Q: What does r2SCAN give for an O atom (bonded to 1 In and 3 Zn; 2.84 Å from the defect) at an O vacancy (charge 0; the missing O was bonded to 1 In and 3 Zn; nearest metals In at 1.9 Å, Zn at 2.0 Å, Zn at 2.5 Å, Zn at 2.6 Å and Zn at 3.3 Å) in amorphous indium zinc oxide with an atomic In:Zn ratio of 1:2 (remark: such values missed their lab check; a learned potential made the glass; the structure isn't a minimum in HSE06; includes a lasting rearrangement of the glass)?
A: The C_Q(¹⁷O) is 1.27 MHz and the quadrupolar asymmetry parameter η$_Q$ is 0.69.

Task: estimate the HSE06 on r²SCAN geometries result for an O atom (bonded to 3 Ga; 2.96 Å from the defect) at interstitial H (charge +1; as a hydroxyl; nearest metals Ga at 2.4 Å, Ga at 2.5 Å, Zn at 2.7 Å, Ga at 3.0 Å and Ga at 3.1 Å) in amorphous InGaZnO4 (remark: such values missed their lab check; a learned potential made the glass).
Answer: C_Q(¹⁷O) 4.86 MHz

Task: estimate the HSE06 on r²SCAN geometries result for an O atom (bonded to 1 Ga and 2 Zn; to 2 Ga and 2 Zn without the defect; 3.09 Å from the defect) at interstitial H (charge -1; as H on metal; nearest metals Zn at 1.6 Å, Zn at 1.8 Å, Ga at 2.8 Å, Ga at 2.9 Å and Ga at 3.1 Å) in amorphous Ga-Zn oxide (Ga:Zn = 1:2) (remark: such values missed their lab check; a learned potential made the glass; usually not the lowest form at this charge).
Answer: C_Q(¹⁷O) -3.49 MHz

Task: estimate the r2SCAN result for an O atom (bonded to 1 Ga and 2 Zn at 1.79 to 1.95 Å) in amorphous In-Ga-Zn oxide (In:Ga:Zn = 1:3:6) (defect-free, quenched sample 2) (remark: such values missed their lab check; a learned potential made the glass; the sign means little, as η is near 1).
Answer: C_Q(¹⁷O) 4.11 MHz and quadrupolar asymmetry parameter η$_Q$ 0.97

Q: What does r2SCAN give for an O atom (bonded to 1 In, 1 Ga and 2 Zn; 3.03 Å from the defect) at interstitial H (charge -1; as H on metal; nearest metals Zn at 1.7 Å, In at 1.9 Å, Zn at 2.7 Å, Ga at 2.9 Å and Zn at 3.4 Å) in amorphous In-Ga-Zn oxide (In:Ga:Zn = 1:1:2) (remark: such values missed their lab check; a learned potential made the glass; usually not the lowest form at this charge; includes a lasting rearrangement of the glass)?
A: The C_Q(¹⁷O) is -3.97 MHz and the quadrupolar asymmetry parameter η$_Q$ is 0.45.

Task: estimate the LAK on r²SCAN geometries result for an O atom (bonded to 4 In; 3.42 Å from the defect) at an O vacancy (charge 0; the missing O was bonded to 3 In; nearest metals In at 1.9 Å, In at 2.5 Å, In at 2.5 Å, In at 3.1 Å and In at 3.3 Å) in amorphous In-Zn oxide (In:Zn = 5:1) (remark: such values missed their lab check; a learned potential made the glass; it may ionize in a larger cell).
Answer: C_Q(¹⁷O) -2.05 MHz

Task: estimate the LAK on r²SCAN geometries result for an O atom (bonded to 2 In and 1 Ga; 2.92 Å from the defect) at interstitial H (charge -1; as a hydroxyl; nearest metals Zn at 2.5 Å, Ga at 2.8 Å, In at 2.8 Å, In at 3.0 Å and In at 3.0 Å) in amorphous In-Ga-Zn oxide (In:Ga:Zn = 2:1:1) (remark: such values missed their lab check; a learned potential made the glass; it may ionize in a larger cell; metals trap two of the electrons, and in HSE06 such forms are almost never as stable as charge +1).
Answer: C_Q(¹⁷O) 5.21 MHz

Task: estimate the r²SCAN with semicore states result for an O atom (bonded to 2 Ga and 1 Zn at 1.83 to 2.00 Å) in amorphous mixed oxide of indium, gallium and zinc in the atomic proportions 1:3:2 (pristine structure from quench run 2) (remark: such values missed their lab check; a learned potential made the glass).
Answer: C_Q(¹⁷O) 5.37 MHz